Relaxed structures from a DFT study of the gas-phase insertion WOCl4 + GeH2 → WO(GeH2Cl)Cl3

They can include metastable forms and fragments. Learned potentials proposed many of the starting structures.

A free molecule (4 Cl, 1 Ge, 2 H, 1 O and 1 W atoms, singlet), relaxed in ωB97X-D3(BJ):
9
pbc="F F F"
W 0.784 0.867 0.229
Cl -0.465 0.775 2.132
Cl 1.493 0.04 -1.772
Cl 2.75 0.446 1.293
Cl 0.002 -2.284 0.433
Ge -1.17 -0.674 -0.459
H -2.496 -0.596 0.304
H -1.374 -1.018 -1.938
O 0.477 2.443 -0.222

The reactants' complex (4 Cl, 1 Ge, 2 H, 1 O and 1 W atoms, singlet), relaxed in ωB97X-D3(BJ):
9
pbc="F F F"
W 0.611 0.669 0.307
Cl -0.553 -0.108 2.093
Cl 0.497 -1.88 -0.445
Cl 1.122 0.952 -1.901
Cl 2.696 0.167 1.019
O 0.42 2.291 0.65
Ge -1.51 -1.079 -1.295
H -1.019 0.453 -0.475
H -2.264 -1.465 0.046
